DFT results

Formula & Space group & Case & Theory & Remark & Result & measured \\
\hline
CdP2Si chalcopyrite & - & +0.5% strain applied along the [100] axis & DD-PBE0 & - & calculated band gap 1.9 eV & unstrained CdP2Si (chalcopyrite, I-42d): band gap 2.2 eV (298 K) \\
Ni6Rh3ScY2 & C2/m & - & optB86b-vdW & - & density of states within about 0.4 eV of the Fermi level 1.116 states/eV per atom; spin polarisation near the Fermi level -19.20 %; largest spin moment on one atom 0.369 μB & - \\
Al2AsGaInSb3 & Cm & - & BEEF-vdW & - & transverse speed of sound in a polycrystal 2.427 km/s; elastic Debye temperature 257.6 K & - \\
RbLiGa2S4 & I-4 & +2% biaxial strain in the (100) plane & PET-OMAD-S (machine-learned potential) & without LO-TO splitting & top optical phonon 354 cm-1 & - \\
Ga7P2As2Sb3 & R3m & on the lattice of In7P2As2Sb3 & DFT (PBEsol) & without LO-TO splitting & top optical phonon 267 cm-1 & - \\
Cs2I4InNa & P2/m & - & DFT (LDA) & - & volume 43 Å³/atom & - \\
Mg3S5Se3Zn5 & P3m1 & - & DFT (r2SCAN) & - & mean electron mass 0.19 m_e & - \\
BiLi2ScTe4 & P2/m & using the Li2YBiTe4 cell parameters & hybrid DFT (HSE06) & - & lowest optical phonon at the zone centre (negative if imaginary) 31.37 cm⁻¹ & - \\